gaseous Ir(CO)3(NO), name: tricarbonyl(nitrosyl)iridium
functional: binary-encounter-Bethe (BEB) theory on Hartree-Fock orbitals with an ωB97M-V threshold
remark: not checked against measurements; Hartree-Fock's electronic state may differ from DFT's
electron-impact total ionization cross section (TICS) at 10 eV: 0.304 Å²
electron-impact total ionization cross section (TICS) at 12 eV: 0.938 Å²
electron-impact total ionization cross section (TICS) at 15 eV: 2.11 Å²
electron-impact total ionization cross section (TICS) at 20 eV: 4.13 Å²
electron-impact total ionization cross section (TICS) at 30 eV: 8.74 Å²
electron-impact total ionization cross section (TICS) at 50 eV: 13.3 Å²

gaseous IrMe(CO)4, name: tetracarbonyl(methyl)iridium
functional: binary-encounter-Bethe (BEB) theory on Hartree-Fock orbitals with an ωB97M-V threshold
remark: not checked against measurements; Hartree-Fock's electronic state may differ from DFT's
electron-impact total ionization cross section (TICS) at 10 eV: 0.325 Å²
electron-impact total ionization cross section (TICS) at 12 eV: 0.941 Å²
electron-impact total ionization cross section (TICS) at 15 eV: 2.26 Å²
electron-impact total ionization cross section (TICS) at 20 eV: 5.04 Å²
electron-impact total ionization cross section (TICS) at 30 eV: 10.8 Å²
electron-impact total ionization cross section (TICS) at 50 eV: 16.2 Å²

gaseous AsI2, name: arsenic diiodide
functional: binary-encounter-Bethe (BEB) theory on Hartree-Fock orbitals with an ωB97M-V threshold
remark: not checked against measurements
electron-impact total ionization cross section (TICS) at 10 eV: 0.310 Å²
electron-impact total ionization cross section (TICS) at 12 eV: 1.76 Å²
electron-impact total ionization cross section (TICS) at 15 eV: 4.67 Å²
electron-impact total ionization cross section (TICS) at 20 eV: 8.38 Å²
electron-impact total ionization cross section (TICS) at 30 eV: 12.4 Å²
electron-impact total ionization cross section (TICS) at 50 eV: 14.4 Å²

gaseous 4-NCC6H4NH2, name: 4-aminobenzonitrile
functional: binary-encounter-Bethe (BEB) theory on Hartree-Fock orbitals with an ωB97M-V threshold
remark: not checked against measurements
electron-impact total ionization cross section (TICS) at 10 eV: 0.315 Å²
electron-impact total ionization cross section (TICS) at 12 eV: 0.980 Å²
electron-impact total ionization cross section (TICS) at 15 eV: 2.36 Å²
electron-impact total ionization cross section (TICS) at 20 eV: 5.49 Å²
electron-impact total ionization cross section (TICS) at 30 eV: 10.7 Å²
electron-impact total ionization cross section (TICS) at 50 eV: 15.4 Å²

gaseous ZnCl2(SMe2), name: dichloro(dimethyl sulfide)zinc
functional: binary-encounter-Bethe (BEB) theory on Hartree-Fock orbitals with an ωB97M-V threshold
remark: not checked against measurements
electron-impact total ionization cross section (TICS) at 10 eV: 0.00541 Å²
electron-impact total ionization cross section (TICS) at 12 eV: 0.400 Å²
electron-impact total ionization cross section (TICS) at 15 eV: 2.45 Å²
electron-impact total ionization cross section (TICS) at 20 eV: 6.34 Å²
electron-impact total ionization cross section (TICS) at 30 eV: 11.9 Å²
electron-impact total ionization cross section (TICS) at 50 eV: 16.6 Å²

gaseous Ir(NO), name: nitrosyliridium
functional: binary-encounter-Bethe (BEB) theory on Hartree-Fock orbitals with an ωB97M-V threshold
remark: not checked against measurements; its ionization threshold is unsure; Hartree-Fock's electronic state may differ from DFT's
electron-impact total ionization cross section (TICS) at 10 eV: 0.407 Å²
electron-impact total ionization cross section (TICS) at 12 eV: 1.40 Å²
electron-impact total ionization cross section (TICS) at 15 eV: 2.88 Å²
electron-impact total ionization cross section (TICS) at 20 eV: 4.77 Å²
electron-impact total ionization cross section (TICS) at 30 eV: 7.38 Å²
electron-impact total ionization cross section (TICS) at 50 eV: 9.43 Å²

gaseous SnH3(SMe), name: trihydrido(methanethiolato)tin
functional: binary-encounter-Bethe (BEB) theory on Hartree-Fock orbitals with an ωB97M-V threshold
remark: not checked against measurements
electron-impact total ionization cross section (TICS) at 10 eV: 0.257 Å²
electron-impact total ionization cross section (TICS) at 12 eV: 0.882 Å²
electron-impact total ionization cross section (TICS) at 15 eV: 2.57 Å²
electron-impact total ionization cross section (TICS) at 20 eV: 5.49 Å²
electron-impact total ionization cross section (TICS) at 30 eV: 9.25 Å²
electron-impact total ionization cross section (TICS) at 50 eV: 11.7 Å²

gaseous AgS, name: silver monosulfide
functional: binary-encounter-Bethe (BEB) theory on Hartree-Fock orbitals with an ωB97M-V threshold
remark: not checked against measurements; Hartree-Fock's electronic state may differ from DFT's
electron-impact total ionization cross section (TICS) at 10 eV: 0.483 Å²
electron-impact total ionization cross section (TICS) at 12 eV: 1.42 Å²
electron-impact total ionization cross section (TICS) at 15 eV: 2.68 Å²
electron-impact total ionization cross section (TICS) at 20 eV: 4.74 Å²
electron-impact total ionization cross section (TICS) at 30 eV: 7.27 Å²
electron-impact total ionization cross section (TICS) at 50 eV: 9.00 Å²